First-principles data

PBE+D3(BJ) gives wurtzite HgTe ((11-20) in-plane biaxial strain of +1.5%) a lowest optical phonon at the zone centre (negative if imaginary) of 16.80 cm⁻¹.
DFT (PBEsol) gives TiO2 in P42/nmc (on the lattice of HfO2) a lowest optical phonon at the zone centre (negative if imaginary) of -124.2 cm⁻¹, a mean electronic relative permittivity of 8.718, a long-wavelength refractive index (mean over directions) of 2.953 and a birefringence (extraordinary less ordinary index) of -0.580. In the lab, unstrained TiO2 (phase not stated) shows a refractive index of 2.7 and a size of the birefringence of 0.287 (single crystal). In the lab, unstrained TiO2 (rutile, P42/mnm) shows an electronic permittivity of 7 (single crystal, direction not clearly stated).
DFT-LDA gives InSbSe2Te in R3m a lowest optical phonon at the zone centre (negative if imaginary) of 51.64 cm⁻¹.
MACE-MPA-0 (machine-learned potential) predicts that the magnesium tungsten oxide MgWO4 in I4_1/amd has a lowest optical phonon at the zone centre (negative if imaginary) of -62.70 cm⁻¹.